According to r2SCAN+U, AgFeO7V2 in P-1 has a net magnetization of 0.00 μB/atom.

At the r²SCAN level, MnPd6Zr in P4/mmm (remark: the magnetic order is undecided) shows a net magnetization of 0.57 μB/atom.

At the r2SCAN+rVV10 level, vacancy-ordered double perovskite Cl6Cs2Ti shows a net magnetization of 0.00 μB/atom.

According to r²SCAN, Ag13Mg14 in Pm-3m has a net magnetization of 0.00 μB/atom.

According to r²SCAN, Fe14GaGe in P4/mmm has a net magnetization of 2.33 μB/atom.

At the r²SCAN level, FeMn7 in Fm-3m shows a net magnetization of 1.37 μB/atom.

According to r²SCAN, Mg2Ga5 in I4/mmm has a net magnetization of 0.00 μB/atom.

At the r2SCAN+rVV10 level, MgN5Zr4 in I4/m shows a net magnetization of 0.00 μB/atom.